[TASK] arsenic vacancy near the interface between Al2O3 and Ga-terminated GaAs(001), 1.7 Å into the GaAs from interface 1, its upper cation-terminated (001) face against Al2O3 (remark: one site in one model; includes a wider rearrangement of the stack; the same calculation in HSE06 missed its lab check): energy of the +1/-1 transition level relative to the valence-band edge of GaAs = 0.92 eV
[LAK on r²SCAN geometries] amorphous In-Ga oxide (In:Ga = 1:5), Ga atom (bonded to 4 O; 3.03 Å from the defect) at interstitial H (charge -1; as H on metal; nearest metals Ga at 1.5 Å, Ga at 3.0 Å, Ga at 3.0 Å, Ga at 3.2 Å and Ga at 3.3 Å) (remark: such values missed their lab check; a learned potential made the glass; usually not the lowest form at this charge): ⁷¹Ga NMR quadrupolar coupling parameter C_Q = -22.8 MHz
[r²SCAN with HSE06 band edges] rhombohedral BaO3Ti, W-for-Ba substitution (W_{Ba}): ZPL (h⁺ capture at q = +3) = 2.79 eV, reorganisation energy λ for hole capture by a centre of charge +3 = 0.70 eV, mean energy of the phonons coupled to hole capture by a centre of charge +3 = 72 meV, Huang–Rhys factor (lower bound) for hole capture in the +3 charge state = 9.7, classical nonradiative hole-trapping barrier (defect charge +3 before capture) = 1.56 eV, PL band width W(300 K) for hole capture by the +3 state = 0.56 eV
[r²SCAN+rVV10] a free-standing (100) film of 6 cation layers cut from cubic (fluorite, Fm-3m) CeO2, with 1 HCl taken up on each face per 29 Å² cell (remark: not checked against measurements; sensitive to the arrangement of H; the k-mesh can miss a band edge): χ (bulk CBM, two-surface average) = 6.03 eV